First-principles data

- rhombohedral Sr2SiGeH12 in R-3m, +2.4% biaxial strain in the (0001) plane, other dimensions held: SOGGA calculated smallest direct gap 1.951 eV